Computed values

* short-circuited metal-insulator-metal stack of hexagonal wurtzite GaN(0001) with LaO-terminated LaNiO3(001) on both sides, d = 8 cation planes, cubic perovskite LaNiO3 strained onto the film lattice, single-domain state: r2SCAN+rVV10 (remark: not checked against measurements; an electrode reconstructed; an interface reacted) out-of-plane polarization ratio P_mid-film/P_bulk 98 %
* wurtzite Al0.67Sc0.33N(0001) film sandwiched between Ti-terminated TiN(111) electrodes under short-circuit conditions, 8 cation planes thick, ordered alloy with zigzag chains of the rarer cation, rock-salt TiN strained to fit the film, abrupt single-domain model, with 1/3 N removed and 1/3 O added for each outermost cation at its top interface, polarized toward the top interface: r2SCAN+rVV10 (remark: not checked against measurements; the electrode is strained by up to 5.6%) out-of-plane polarization ratio P_mid-film/P_bulk 101 %
* (0001)-oriented wurtzite-type Ga0.67Sc0.33N between W-terminated WN(0001) electrodes at zero bias, 8 cation monolayers (ML), ordered zigzag-chain arrangement of the rarer cation, NiAs-type WN lattice-matched to the film by strain, one domain: r2SCAN+rVV10 (remark: not checked against measurements; an interface reacted) out-of-plane polarization ratio P_mid-film/P_bulk 101 %